{"formula": "reaction Ir(EtCp)(chd)* → Ir(EtCp)* + chd* on Ir(211) precovered with 7.7 CO per nm²", "case": "1.82 nm² cell, chd: 1,3-cyclohexadiene", "xc": "harmonic transition-state theory on rev-vdW-DF2", "remark": "this method missed its lab check on clean surfaces' barriers; an adsorbate's ring lies on the surface, and has nearly left its metal; the barrier may be far too high, as the path may not begin at the reactant's lowest pose; the saddle has no imaginary mode on a rigid slab; may be too fast, as any rise to the separated fragments isn't counted", "log10(k_1/s⁻¹), forward step, T = 200 °C": -2.1, "log10(k_1/s⁻¹), forward step, T = 300 °C": 0.8, "log10(k_1/s⁻¹), forward step, T = 400 °C": 2.9}
{"formula": "the reaction (CH3)2NNH2* → N(CH3)2* + NH2* on Ru(0001) precovered with 3.1 Me-amd per nm²", "case": "1.59 nm² cell, Me-amd: N,N'-dimethylacetamidinate", "xc": "harmonic transition-state theory on optB88-vdW//rev-vdW-DF2", "remark": "the same calculation in rev-vdW-DF2 missed its lab check on clean surfaces' barriers; the barrier may be too high, as the path starts above the reactants' lowest state; may be too fast, as any rise to the separated fragments isn't counted", "log10(k_1/s⁻¹), forward step, T = 200 °C": 2.5, "log10(k_1/s⁻¹), forward step, T = 300 °C": 4.2, "log10(k_1/s⁻¹), forward step, T = 400 °C": 5.4, "common logarithm of the reaction probability per surface collision from the gas phase at 300 °C, layer blocking not included": -10.1}
{"formula": "cleavage of SiH4* into SiH3* + H* on a TaSi2(10-12) slab terminated by Si and pre-covered by 7.9 CH3O per nm²", "case": "1.53 nm² of surface per periodic cell", "xc": "harmonic transition-state theory on optB88-vdW//rev-vdW-DF2", "remark": "the same calculation in rev-vdW-DF2 missed its lab check on clean surfaces' barriers; the surface itself rearranges; the layer rearranges into a lower form than its reference; an adsorbed state may be short-lived; it may split as it lands; the layer has a lower arrangement that the search missed; counts from the reactant's rearranged layer; the top may be too high, as its layer is in a higher form than the reactant's; the search may have missed a lower arrangement of the layer; may include a further rebuilding of the surface", "log10(k_1/s⁻¹), forward step, T = 200 °C": 5.1, "log10(k_1/s⁻¹), forward step, T = 300 °C": 6.0, "log10(k_1/s⁻¹), forward step, T = 400 °C": 6.6}
{"formula": "Hf(NH3)Br* → HfBr* + NH3* on Hf/N-terminated HfN(100)", "xc": "harmonic transition-state theory on RPBE//rev-vdW-DF2", "log10(k_1/s⁻¹), forward step, T = 200 °C": 2.6, "log10(k_1/s⁻¹), forward step, T = 300 °C": 4.3, "log10(k_1/s⁻¹), forward step, T = 400 °C": 5.5, "log10 of the reverse rate constant in s⁻¹ at 300 °C, per site at unit coverages": 7.0}
{"formula": "decomposition of adsorbed Mo(N(CH3)2)4 to adsorbed Mo(CH3NCH2)(N(CH3)2)3 and adsorbed H on molybdenum (321) precovered with 5.4 aluminum atoms per square nanometer", "case": "1.67 nm² of surface per periodic cell", "xc": "harmonic transition-state theory on optB88-vdW//rev-vdW-DF2", "remark": "the same calculation in rev-vdW-DF2 missed its lab check on clean surfaces' barriers; may be too fast, as any rise to the separated fragments isn't counted", "log10(k_1/s⁻¹), forward step, T = 200 °C": 11.4, "log10(k_1/s⁻¹), forward step, T = 300 °C": 11.7, "log10(k_1/s⁻¹), forward step, T = 400 °C": 11.9, "log10 of the reactive sticking coefficient at 300 °C": 0.0}
{"formula": "the reaction Hf(MeCp)2(CH3)* → Hf(MeCp)(CH3)* + (MeCp)* on Si-terminated HfSi(210) (axes b < c < a)", "xc": "harmonic transition-state theory on rev-vdW-DF2", "remark": "this method missed its lab check on barriers", "log10(k_1/s⁻¹), forward step, T = 200 °C": 9.2, "log10(k_1/s⁻¹), forward step, T = 300 °C": 9.8, "log10(k_1/s⁻¹), forward step, T = 400 °C": 10.3, "log10 of the reverse rate constant in s⁻¹ at 300 °C, per site at unit coverages": 5.5}
{"formula": "the reaction AlCl2I* → AlCl2* + I* on Al-terminated Ni2Al3(10-11)", "xc": "harmonic transition-state theory on rev-vdW-DF2", "remark": "this method missed its lab check on barriers", "log10(k_1/s⁻¹), forward step, T = 200 °C": 10.0, "log10(k_1/s⁻¹), forward step, T = 300 °C": 10.5, "log10(k_1/s⁻¹), forward step, T = 400 °C": 10.9, "log10 of the reverse rate constant in s⁻¹ at 300 °C, per site at unit coverages": 10.0, "log10 of the reactive sticking coefficient at 300 °C": 0.0}
{"formula": "reaction SiH3CH3* → SiH2CH3* + H* on Ni-terminated δ-Ni2Si(100) (axes b < a < c) precovered with 13.4 Si per nm²", "case": "1.05 nm² of surface per periodic cell", "xc": "harmonic transition-state theory on r2SCAN+rVV10//rev-vdW-DF2", "remark": "the same calculation in rev-vdW-DF2 missed its lab check on clean surfaces' barriers; the surface itself rearranges", "log10(k_1/s⁻¹), forward step, T = 200 °C": 8.3, "log10(k_1/s⁻¹), forward step, T = 300 °C": 8.9, "log10(k_1/s⁻¹), forward step, T = 400 °C": 9.3, "log10 of the reverse rate constant in s⁻¹ at 300 °C, per site at unit coverages": -6.1, "log10 of the reactive sticking coefficient at 300 °C": -2.8}
{"formula": "elementary step Al(C2H5)3* → Al(C2H5)2* + C2H5* on Al3Sc(111) (Al/Sc termination) precovered with 5.2 C2H5 per nm²", "case": "1.16 nm² of surface per periodic cell", "xc": "harmonic transition-state theory on optB88-vdW//rev-vdW-DF2", "remark": "the same calculation in rev-vdW-DF2 missed its lab check on clean surfaces' barriers; the layer rearranges into a higher form than its reference, and a lower one may exist; may be too fast, as any rise to the separated fragments isn't counted", "log10(k_1/s⁻¹), forward step, T = 200 °C": -12.5, "log10(k_1/s⁻¹), forward step, T = 300 °C": -8.6, "log10(k_1/s⁻¹), forward step, T = 400 °C": -5.9, "common logarithm of the reaction probability per surface collision from the gas phase at 300 °C, layer blocking not included": -19.0}
{"formula": "the reaction CH3CHCH* → CH2CHCH* + H* on Al-terminated NiAl(100)", "xc": "harmonic transition-state theory on RPBE//rev-vdW-DF2", "log10(k_1/s⁻¹), forward step, T = 200 °C": 2.9, "log10(k_1/s⁻¹), forward step, T = 300 °C": 4.6, "log10(k_1/s⁻¹), forward step, T = 400 °C": 5.9, "log10 of the reverse rate constant in s⁻¹ at 300 °C, per site at unit coverages": 0.9}
{"formula": "the reaction Mo(NH3)P* → MoP* + NH3* on Mo/N-terminated β-Mo2N(001)", "xc": "harmonic transition-state theory on optB88-vdW//rev-vdW-DF2", "remark": "the same calculation in rev-vdW-DF2 missed its lab check on barriers", "log10(k_1/s⁻¹), forward step, T = 200 °C": 3.8, "log10(k_1/s⁻¹), forward step, T = 300 °C": 5.3, "log10(k_1/s⁻¹), forward step, T = 400 °C": 6.4}
{"formula": "the reaction Rh(C2H4)2(acac)* → Rh(CH3C(O)CHC(CH2)O)(C2H4)2* + H* on Rh(211) precovered with 7.9 O per nm²", "case": "1.78 nm² cell, acac: acetylacetonate", "xc": "harmonic transition-state theory on optB88-vdW//rev-vdW-DF2", "remark": "the same calculation in rev-vdW-DF2 missed its lab check on clean surfaces' barriers; the surface itself rearranges; may be too fast, as any rise to the separated fragments isn't counted", "log10(k_1/s⁻¹), forward step, T = 200 °C": -4.0, "log10(k_1/s⁻¹), forward step, T = 300 °C": -1.1, "log10(k_1/s⁻¹), forward step, T = 400 °C": 0.9}
{"formula": "the reaction C2H2* → 2 CH* on Ru/Si-terminated CsCl-type RuSi(110) precovered with 14.4 Si per nm²", "case": "0.97 nm² cell", "xc": "harmonic transition-state theory on r2SCAN+rVV10//rev-vdW-DF2", "remark": "the same calculation in rev-vdW-DF2 missed its lab check on clean surfaces' barriers; the surface itself rearranges; an adsorbed state may be short-lived; the barrier may be too high, as the path starts above the reactants' lowest state", "log10(k_1/s⁻¹), forward step, T = 200 °C": -6.2, "log10(k_1/s⁻¹), forward step, T = 300 °C": -2.7, "log10(k_1/s⁻¹), forward step, T = 400 °C": -0.3, "log10 of the reverse rate constant in s⁻¹ at 300 °C, per site at unit coverages": -11.4}
{"formula": "fragmentation Ta(CH3OH)(CH3O)4N(a) → Ta(CH3O)4N(a) + CH3OH(a) on (10-11)-oriented ε-TaN with nitrogen termination", "xc": "harmonic transition-state theory on optB88-vdW//rev-vdW-DF2", "remark": "the same calculation in rev-vdW-DF2 missed its lab check on barriers; the barrier may be far too high, as the path may not begin at the reactant's lowest pose", "log10(k_1/s⁻¹), forward step, T = 200 °C": 10.6, "log10(k_1/s⁻¹), forward step, T = 300 °C": 11.2, "log10(k_1/s⁻¹), forward step, T = 400 °C": 11.7, "log10 of the reverse rate constant in s⁻¹ at 300 °C, per site at unit coverages": 0.1}
{"formula": "SiHBr3(a) → SiBr3(a) + H(a) on the Si-terminated (110) face of Mo5Si3", "xc": "harmonic transition-state theory on r2SCAN+rVV10//rev-vdW-DF2", "remark": "the same calculation in rev-vdW-DF2 missed its lab check on barriers; the saddle is mainly another motion than the bond's breaking", "log10(k_1/s⁻¹), forward step, T = 200 °C": 11.8, "log10(k_1/s⁻¹), forward step, T = 300 °C": 11.9, "log10(k_1/s⁻¹), forward step, T = 400 °C": 12.0, "log10 of the reverse rate constant in s⁻¹ at 300 °C, per site at unit coverages": 1.6, "log10 of the reactive sticking coefficient at 300 °C": -0.5}
{"formula": "SiI4* → SiI3* + I* on Si/Ti-terminated Ti5Si3(0001)", "xc": "harmonic transition-state theory on optB88-vdW//rev-vdW-DF2", "remark": "the same calculation in rev-vdW-DF2 missed its lab check on barriers; the program warned about an electronic state; an earlier saddle may be higher; it probably has a faster way to split; no saddle, and the path may rise further", "log10(k_1/s⁻¹), forward step, T = 200 °C": 12.3, "log10(k_1/s⁻¹), forward step, T = 300 °C": 12.3, "log10(k_1/s⁻¹), forward step, T = 400 °C": 12.2, "log10 of the reverse rate constant in s⁻¹ at 300 °C, per site at unit coverages": -16.5, "log10 of the reactive sticking coefficient at 300 °C": 0.0}
{"formula": "reaction Co(iPr-dad)2* → Co(CH3CH(CH3)NCHCNCH(CH3)CH3)(iPr-dad)* + H* on Co/Si-terminated CoSi(100) precovered with 20.5 Co per nm²", "case": "1.56 nm² cell, iPr-dad: 1,4-diisopropyl-1,4-diazabutadiene", "xc": "harmonic transition-state theory on RPBE//rev-vdW-DF2", "remark": "may include the slab's own magnetism; the surface itself rearranges; DFT didn't follow the whole path; may be too fast, as any rise to the separated fragments isn't counted", "log10(k_1/s⁻¹), forward step, T = 200 °C": 4.8, "log10(k_1/s⁻¹), forward step, T = 300 °C": 6.2, "log10(k_1/s⁻¹), forward step, T = 400 °C": 7.2}
{"formula": "F transfer from adsorbed MoF2 to the Mo/Si-terminated tetragonal MoSi2(110) surface to give MoF* and F*", "xc": "harmonic transition-state theory on RPBE//rev-vdW-DF2", "log10(k_1/s⁻¹), forward step, T = 200 °C": 7.1, "log10(k_1/s⁻¹), forward step, T = 300 °C": 8.2, "log10(k_1/s⁻¹), forward step, T = 400 °C": 8.9, "log10 of the reverse rate constant in s⁻¹ at 300 °C, per site at unit coverages": 8.4}
{"formula": "the reaction cyclo[CH2CH2CHCHCH]* → CpH* + H* on Al-terminated D023-ZrAl3(110)", "xc": "harmonic transition-state theory on r2SCAN+rVV10//rev-vdW-DF2", "remark": "the same calculation in rev-vdW-DF2 missed its lab check on barriers", "log10(k_1/s⁻¹), forward step, T = 200 °C": 1.8, "log10(k_1/s⁻¹), forward step, T = 300 °C": 3.8, "log10(k_1/s⁻¹), forward step, T = 400 °C": 5.2, "log10 of the reverse rate constant in s⁻¹ at 300 °C, per site at unit coverages": 6.0}
{"formula": "dissociation of adsorbed cyclo[CH(O)CHCHCHCHCH] into cyclo[CCHCH(O)CHCHCH]* and H* on W(110)", "xc": "harmonic transition-state theory on rev-vdW-DF2", "remark": "this method missed its lab check on barriers", "log10(k_1/s⁻¹), forward step, T = 200 °C": 7.9, "log10(k_1/s⁻¹), forward step, T = 300 °C": 8.8, "log10(k_1/s⁻¹), forward step, T = 400 °C": 9.5, "log10 of the reverse rate constant in s⁻¹ at 300 °C, per site at unit coverages": 3.4}
{"formula": "decomposition of SiCl3F* into SiCl3* and F* over Si/Ti-terminated TiSi2(131) in the C54 phase (lattice constants ordered a < b < c)", "xc": "harmonic transition-state theory on rev-vdW-DF2", "remark": "this method missed its lab check on barriers; the path may rise further; only an estimate, as no saddle converged; further bonds break past the saddle", "log10(k_1/s⁻¹), forward step, T = 200 °C": 11.0, "log10(k_1/s⁻¹), forward step, T = 300 °C": 11.2, "log10(k_1/s⁻¹), forward step, T = 400 °C": 11.3, "log10 of the reverse rate constant in s⁻¹ at 300 °C, per site at unit coverages": -7.5, "log10 of the reactive sticking coefficient at 300 °C": 0.0}
{"formula": "the reaction CuI* + Al* → AlI* + Cu* on Al/Cu-terminated η2-CuAl(001) (axes b < c < a)", "xc": "harmonic transition-state theory on r2SCAN+rVV10//rev-vdW-DF2", "remark": "the same calculation in rev-vdW-DF2 missed its lab check on barriers", "lg(k_f/s⁻¹) at 200 °C, site-normalised, unit coverages": 4.0, "lg(k_f/s⁻¹) at 300 °C, site-normalised, unit coverages": 5.5, "lg(k_f/s⁻¹) at 400 °C, site-normalised, unit coverages": 6.5, "log10 of the reverse rate constant in s⁻¹ at 300 °C, per site at unit coverages": 10.5}
{"formula": "surface reaction cyclo[C(CH2CH3)(SiCl3)CHCHCHCH]* -> cyclo[C(CH2CH3)(SiCl2)CHCHCHCH]* + Cl* on mixed Ni–Si-terminated NiSi(010) (cell setting with b < a < c)", "xc": "harmonic transition-state theory on rev-vdW-DF2", "remark": "this method missed its lab check on barriers", "log10(k_1/s⁻¹), forward step, T = 200 °C": -1.1, "log10(k_1/s⁻¹), forward step, T = 300 °C": 1.4, "log10(k_1/s⁻¹), forward step, T = 400 °C": 3.1, "log10 of the reverse rate constant in s⁻¹ at 300 °C, per site at unit coverages": -9.8, "log10 of the reactive sticking coefficient at 300 °C": -0.4}
{"formula": "SiBr2* → SiBr* + Br* on Si-terminated ZrSi2(021) (c < a < b)", "xc": "harmonic transition-state theory on optB88-vdW//rev-vdW-DF2", "remark": "the same calculation in rev-vdW-DF2 missed its lab check on barriers", "log10(k_1/s⁻¹), forward step, T = 200 °C": 10.4, "log10(k_1/s⁻¹), forward step, T = 300 °C": 10.8, "log10(k_1/s⁻¹), forward step, T = 400 °C": 11.0, "log10 of the reverse rate constant in s⁻¹ at 300 °C, per site at unit coverages": 3.2, "log10 of the reactive sticking coefficient at 300 °C": 0.0}